Compound	Space group	Theory	Strong-absorption onset (α = 10 μm⁻¹) [eV]	Reflectance (589 nm) [%]	n at 589 nm	Im(ñ) at 589 nm	n at 193 nm	Im(ñ) at 193 nm
K₂TlAgH₄	Imm2, no. 44	M05	3.635	17.26	2.421	0.000	1.225	1.134